First-principles data

compound  space group  system  functional  remark  result
Si₅C₃  Amm2  at 12 GPa  hybrid DFT (HSE06)  -  DOS near E_F (about ±0.2 eV) 0.238 states/eV per atom
ZrTe2  R-3m  -  rVV10  -  DOS near E_F (about ±0.2 eV) 0.303 states/eV per atom; mean magnitude of the group velocity on the Fermi surface 4.522 10⁵ m/s
hafnium tantalum carbide (HfTa₂C₃)  Immm  -  MS2  -  DOS near E_F (about ±0.2 eV) 0.272 states/eV per atom
ordered Ti₀.₅Hf₀.₅Ir  P4/mmm  on the lattice of ScHfIr2  DFT (PBEsol)  -  DOS near E_F (about ±0.2 eV) 0.949 states/eV per atom; mean magnitude of the group velocity on the Fermi surface 2.796 10⁵ m/s; unscreened plasma energy averaged over polarisation directions 4.623 eV; in-plane Drude plasma frequency 4.402 eV; ω_p ∥ c 5.037 eV; product of resistivity and electron mean free path, averaged over directions 10.17 10⁻¹⁶ Ω m²
Ca-Li-Zn compound CaLi₂Zn₂  I4/mmm  -  DFT (r2SCAN)  -  DOS near E_F (about ±0.2 eV) 0.449 states/eV per atom
Co-Sn compound CoSn₂  Fm3̄m  -  optB88-vdW  -  DOS near E_F (about ±0.2 eV) 0.667 states/eV per atom; mean magnitude of the group velocity on the Fermi surface 4.914 10⁵ m/s
Y₃As₂Bi  P3̄m1  -  DFT (r2SCAN)  -  DOS near E_F (about ±0.2 eV) 0.159 states/eV per atom
MoNbSeTe₃  P3m1  +3% biaxial strain in the (0001) plane  rMGGAC  doubtful: the run may have ended in a false, metastable or unconverged electronic or spin state  DOS near E_F (about ±0.2 eV) 0.609 states/eV per atom; largest on-site spin moment 0.006 Bohr magnetons
AlInAg₂Cu₂Zr₂  P4̄m2  -  hybrid DFT (HSE06)  doubtful: the k-mesh, or the interpolation on it, may be too coarse  DOS near E_F (about ±0.2 eV) 0.327 states/eV per atom
Ba-Mg-Au-Ga compound BaMgAuGa₂  Imm2  -  DFT (PBEsol)  -  DOS near E_F (about ±0.2 eV) 0.490 states/eV per atom; arithmetic mean of the Voigt and Reuss shear moduli 27.63 GPa; modulus of elasticity (Hill average) 71.18 GPa; unscreened plasma energy averaged over polarisation directions 4.325 eV; product of resistivity and electron mean free path, averaged over directions 16.81 10⁻¹⁶ Ω m²; Voigt-Reuss-Hill Poisson ratio ν_VRH 0.288
Rh-Cu compound RhCu₃  Pmm2  -  WC  -  DOS near E_F (about ±0.2 eV) 0.696 states/eV per atom
Sn4SiGe5  Imm2  -3% biaxial strain in the (010) plane  DFT (LDA)  -  DOS near E_F (about ±0.2 eV) 0.107 states/eV per atom; elastic strain energy 15.62 meV atom⁻¹; ⟨σ_∥⟩ (tension positive) -3.111 GPa
AgSnBi  F-43m  -  DFT (PBEsol)  -  DOS near E_F (about ±0.2 eV) 0.353 states/eV per atom; mean magnitude of the group velocity on the Fermi surface 6.221 10⁵ m/s; arithmetic mean of the Voigt and Reuss shear moduli 7.79 GPa; modulus of elasticity (Hill average) 22.46 GPa; C11 87.75 GPa; C12 54.08 GPa
B1 TaC  -  +1.5% uniaxial strain along [111]  LAK  -  DOS near E_F (about ±0.2 eV) 0.300 states/eV per atom; mean magnitude of the group velocity on the Fermi surface 10.04 10⁵ m/s; elastic strain energy 3.461 meV atom⁻¹; uniaxial stress (+ tensile, − compressive) 6.706 GPa
Si₃C  Imm2  -  GFN1-xTB (tight binding)  -  DOS near E_F (about ±0.2 eV) 0.244 states/eV per atom
Cu-Zr-Sn compound CuZrSn  P6₃mc  -  DFT (PBEsol)  -  DOS near E_F (about ±0.2 eV) 0.405 states/eV per atom; arithmetic mean of the Voigt and Reuss shear moduli 69.10 GPa; modulus of elasticity (Hill average) 173.7 GPa; C11 220.6 GPa; C12 86.76 GPa; C13 76.33 GPa
HfPd5  Cmmm  on the lattice of VPd5  DFT (LDA)  -  DOS near E_F (about ±0.2 eV) 0.463 states/eV per atom
Cu₂LaAsP  I4mm  on the lattice of LaRu2AsP  hybrid DFT (HSE06)  -  DOS near E_F (about ±0.2 eV) 0.292 states/eV per atom
Si₂CGe  P6₃mc  -0.75% biaxial strain in the (0001) plane  GFN1-xTB (tight binding)  -  DOS near E_F (about ±0.2 eV) 0.066 states/eV per atom; elastic strain energy 1.399 meV atom⁻¹; ⟨σ_∥⟩ (tension positive) -1.702 GPa
La3In2  Immm  -1.2% biaxial strain in the (010) plane  r2SCAN+SOC  -  DOS near E_F (about ±0.2 eV) 0.755 states/eV per atom; elastic strain energy 2.006 meV atom⁻¹; ⟨σ_∥⟩ (tension positive) -0.865 GPa
ordered YSb₀.₂P₀.₈  Immm  +4.5% shear strain between [010] and [001]  DFT (PBEsol)  -  DOS near E_F (about ±0.2 eV) 0.146 states/eV per atom; elastic strain energy 5.395 meV atom⁻¹; shear stress 1.650 GPa
Cd-Ti-Rh compound Cd₃TiRh₄  P4/mmm  -  r2SCAN+D3(BJ)-ATM  -  DOS near E_F (about ±0.2 eV) 0.422 states/eV per atom
cobalt iridium germanide (CoIrGe₂)  Pmc2₁  -  r2SCAN+rVV10  doubtful: the average over energy may be far from the value at the Fermi level itself, and can even change the other way  DOS near E_F (about ±0.2 eV) 0.358 states/eV per atom
indium telluride (In₃Te₄)  R3̄m  +0.75% uniaxial strain along [1-100]  rVV10  -  DOS near E_F (about ±0.2 eV) 0.282 states/eV per atom; elastic strain energy 0.256 meV atom⁻¹; uniaxial stress (+ tensile, − compressive) 0.338 GPa